β-SiC, Mn substitutional on Si, 3C polytype, charge 0, spin 3/2, about Cs symmetry, nucleus: Si with 4 C at 1.87 to 1.89 Å, 3.12 Å from the atom with the most spin, mean of 2 alike | PBEsol on HSE06 geometries | net spin on the atom (in its Voronoi cell): 0.024 electrons
baddeleyite-type HfO2, pair made of a F substitutional on O and a Nb substitutional on Hf, charge +1, spin 1/2, on the O site with 3 Hf at a mean 2.08 Å, about C1 symmetry, nucleus: Hf with 7 O at 2.03 to 2.28 Å, 3.35 Å from the atom with the most spin | r2SCAN on HSE06 geometries | net spin on the atom (in its Voronoi cell): 0.002 electrons